{"formula": "AlGa2In2N5", "sg": "R3m, No. 160", "xc": "RPBE", "electron effective mass [m0]": 0.11}
{"formula": "SbScSe2Te", "sg": "R3m, No. 160", "xc": "optB88-vdW", "electron effective mass [m0]": 0.44}
{"formula": "As2GeMg", "sg": "Pna21, No. 33", "xc": "r²SCAN+D3(BJ)", "remark": "doubtful", "electron effective mass [m0]": 0.42}
{"formula": "Br3KSr", "sg": "P4/mbm, No. 127", "case": "in the KSrCl3 lattice", "xc": "GGA-PBE", "electron effective mass [m0]": 0.38}
{"formula": "HfO4Si", "sg": "I41md, No. 109", "case": "at 15 GPa", "xc": "BLYP", "electron effective mass [m0]": 1.44}
{"formula": "Mo2S3Te", "case": "two-dimensional crystal, -1.5% in-plane biaxial strain", "xc": "GGA-PBE", "electron effective mass [m0]": 1.06}
{"formula": "La2LuAlO6", "sg": "P4/mmm", "xc": "r²SCAN", "electron effective mass [m0]": 0.64}
{"formula": "AsMnNa", "sg": "P4/nmm, No. 129", "case": "+2.4% equibiaxial strain in (110)", "xc": "GGA-PBEsol", "remark": "doubtful: the gap is so narrow that the bands may be inverted", "electron effective mass [m0]": 1.87}
{"formula": "S6Se2Sn3Ti", "sg": "Cm, No. 8", "xc": "GLLB-SC", "electron effective mass [m0]": 0.46}
{"formula": "AgMgBO3", "sg": "C2/c", "case": "on the lattice of NaMgBO3", "xc": "LDA", "electron effective mass [m0]": 0.36}
{"formula": "Ga3InSe3Te", "sg": "P3m1, No. 156", "case": "-2.4% equibiaxial strain in (0001)", "xc": "PBEsol+D3(BJ)", "electron effective mass [m0]": 0.10}
{"formula": "K2PSbSn2", "sg": "P3m1, No. 156", "xc": "GGA-PBE", "remark": "doubtful: the gap is so narrow that the bands may be inverted", "electron effective mass [m0]": 0.45}
{"formula": "MoO6W", "sg": "P4/nmm, No. 129", "xc": "LAK", "remark": "doubtful: the gap is so narrow that the bands may be inverted", "electron effective mass [m0]": 0.25}
{"formula": "GaN3ScY", "sg": "P3m1, No. 156", "xc": "GGA-PBE", "electron effective mass [m0]": 0.37}
{"formula": "Br2NaO8Rb", "sg": "R3m, No. 160", "xc": "PBE+D3(BJ)", "electron effective mass [m0]": 0.70}
{"formula": "MgPb4S3Se2", "sg": "Cm", "case": "+4.5% shear strain between [001] and [010]", "xc": "GGA-PBEsol", "electron effective mass [m0]": 0.21}
{"formula": "Zn8S5Se3", "sg": "P3m1", "case": "-2% uniaxial strain along [1-100]", "xc": "GGA-PBEsol", "electron effective mass [m0]": 0.14}
{"formula": "YAgSTe", "sg": "Pmm2", "xc": "r²SCAN", "remark": "doubtful", "electron effective mass [m0]": 0.49}
{"formula": "spinel CdLu2Se4", "case": "+1% equibiaxial strain in (110)", "xc": "GGA-PBEsol", "electron effective mass [m0]": 0.13}
{"formula": "Cl6MnSn", "sg": "R3, No. 146", "case": "under biaxial strain of +3% in the (0001) plane, other dimensions fixed", "xc": "rev-vdW-DF2", "electron effective mass [m0]": 1.15}
{"formula": "LiNaS2", "sg": "P63/mmc, No. 194", "xc": "optB86b-vdW", "electron effective mass [m0]": 0.71}
{"formula": "CdGa2O4", "sg": "R3m, No. 160", "xc": "GGA-PBE", "electron effective mass [m0]": 0.21}
{"formula": "monoclinic Ag2CO3", "xc": "GGA-PBE", "electron effective mass [m0]": 0.74}
{"formula": "Ge2HfO8Zr", "sg": "I-4, No. 82", "case": "under biaxial strain of +2.25% in the (100) plane, other dimensions fixed", "xc": "GGA-PBEsol", "electron effective mass [m0]": 0.78}
{"formula": "Al2N4ScY", "sg": "P4/mmm, No. 123", "xc": "r²SCAN", "electron effective mass [m0]": 0.34}
{"formula": "Ge2N4Si", "sg": "P21/m, No. 11", "xc": "GGA-PBEsol", "electron effective mass [m0]": 0.34}
{"formula": "GeSi3", "sg": "Cm", "xc": "GGA-PBEsol", "remark": "doubtful", "electron effective mass [m0]": 0.27}
{"formula": "Mo2S6W", "case": "two-dimensional crystal, +1.2% in-plane biaxial strain", "xc": "TPSS", "electron effective mass [m0]": 0.38}
{"formula": "HfO8Ti2Zr", "sg": "Pm, No. 6", "case": "uniaxial [010] strain of +1.5%", "xc": "GGA-PBEsol", "electron effective mass [m0]": 1.28}
{"formula": "Zn2Sn2GeO8", "sg": "C2/m", "case": "on the lattice of Cd2Sn2GeO8", "xc": "TPSS", "electron effective mass [m0]": 0.17}
{"formula": "O6PbSnSrZr", "sg": "P4/mmm, No. 123", "xc": "mBJ", "electron effective mass [m0]": 0.49}
{"formula": "HfO8SiSn2", "sg": "C2, No. 5", "case": "in the Sn2GeSiO8 lattice", "xc": "GGA-PBE", "electron effective mass [m0]": 0.60}